Relaxed structures from a DFT study of the aqueous cleavage of the Sn-O bond of Sn(OH)3-OSn(OH)3 (a cluster model of SnO2) by oxalic acid; 3 further explicit waters

They can include metastable forms and fragments. Learned potentials proposed many of the starting structures.

An intermediate (2 C, 14 H, 14 O and 2 Sn atoms, singlet), relaxed in B3LYP-D4 in a continuum of water:
32
pbc="F F F"
O 1.725 -0.839 1.383
Sn -0.066 -1.969 0.983
O -0.89 -0.905 2.665
O 0.783 -3.379 2.123
O -0.664 -0.312 -0.191
Sn -0.475 1.788 0.077
O -0.73 3.773 0.221
O 1.47 1.564 0.681
O -1.266 1.452 1.931
O 1.195 2.176 -3.847
C 0.88 1.566 -2.827
O 0.024 2.032 -1.968
C 1.496 0.17 -2.572
O 0.647 -0.777 -2.453
O 2.729 0.07 -2.525
O 1.008 -2.666 -0.783
O -1.729 -2.992 0.528
O -2.569 1.689 -0.711
H 2.032 -0.888 2.305
H -1.711 -1.295 3.013
H -0.421 -0.498 -1.136
H -0.378 4.221 -0.565
H 2.109 1.822 -0.003
H 1.94 -2.883 -0.608
H 1.693 0.168 1.108
H 0.217 -4.167 2.171
H -1.006 2.132 2.572
H 0.997 -1.985 -1.55
H -1.084 0.104 2.443
H -2.35 -2.442 0.023
H -2.8 0.858 -1.165
H -2.807 2.409 -1.322

The products' complex (2 C, 14 H, 14 O and 2 Sn atoms, singlet), relaxed in B3LYP-D4 in a continuum of water:
32
pbc="F F F"
O 2.201 3.18 -0.253
Sn 0.509 2.252 -0.84
O -0.584 3.925 -1.11
O -0.879 1.127 -1.836
O 1.371 2.515 -2.928
Sn -1.223 -2.139 0.551
O -1.865 -0.158 1.06
O -3.166 -2.616 0.644
O -0.412 -3.855 -0.114
O -0.824 -2.467 2.617
C 0.313 -2.05 3.072
O 0.688 -2.147 4.233
C 1.243 -1.375 2.01
O 2.321 -0.903 2.33
O 0.761 -1.373 0.802
O -1.198 -1.302 -1.406
O -0.194 1.689 1.009
O 1.65 0.347 -0.987
H 2.34 2.596 -2.96
H -0.176 4.68 -0.658
H 2.613 0.449 -0.907
H -2.348 -0.107 1.901
H -3.287 -3.575 0.554
H 2.765 2.588 0.271
H -1.137 0.612 1.06
H -1.737 1.578 -1.885
H -0.615 -1.775 -2.023
H -1.058 -0.262 -1.56
H -1.1 -4.459 -0.438
H 0.516 1.542 1.654
H 1.374 -0.331 -0.303
H 1.136 1.812 -3.559

The reactants' complex (2 C, 14 H, 14 O and 2 Sn atoms, singlet), relaxed in B3LYP-D4 in a continuum of water:
32
pbc="F F F"
O 1.082 1.788 2.014
Sn 1.564 1.482 -0.063
O 3.527 1.74 0.236
O 2.103 0.827 -2.047
O -0.383 0.81 -0.467
Sn -1.171 -0.853 -1.602
O 1.834 -0.595 0.569
O -1.736 -2.538 -2.563
O -0.266 -1.982 -0.156
O -1.795 -2.607 1.885
C -1.982 -1.662 2.785
O -2.653 -1.849 3.786
C -1.318 -0.307 2.494
O -1.913 0.451 1.697
O -0.221 -0.095 3.075
O 0.001 -0.123 -3.081
O 1.133 3.378 -0.559
O -3.012 -0.135 -1.376
H 0.629 2.633 2.179
H 3.695 2.123 1.112
H 2.519 1.52 -2.589
H 1.079 -1.22 0.317
H -2.293 -2.336 -3.331
H 0.527 1.041 2.486
H 2.671 -1.005 0.291
H 1.307 0.445 -2.58
H -0.063 -2.873 -0.49
H 0.095 -0.763 -3.806
H -1.21 -2.32 1.109
H 0.201 3.462 -0.816
H -3.019 0.694 -0.87
H -0.933 0.867 0.362
